Q: What does rev-vdW-DF2 give for the reaction CH2CCH* + O* → CHCCH* + OH* on Ru(10-11) (remark: not checked against measurements)?
A: The reaction energy with each species adsorbed separately is 0.18 eV.

Q: What does r2SCAN+rVV10 give for the etch step *MoOF2 + *F → MoOF3(g) (the Mo is an adatom, and takes F from the terrace) on Mo(110) bearing 0.9 terrace F per nm² (1.12 nm² cell) (remark: not checked against measurements; a structure isn't fully relaxed)?
A: The E_rxn to the adsorbed product state is 0.40 eV and the ΔE_r to the lowest-energy adsorbed product found is 0.23 eV.

Task: estimate the r2SCAN+rVV10//rev-vdW-DF2 result for the dissociation of adsorbed SiHCl2 into adsorbed SiCl2 and H on Rh(211) (remark: not checked against measurements; the slab's lower magnetic state isn't used).
Answer: reaction energy with each species adsorbed separately -1.04 eV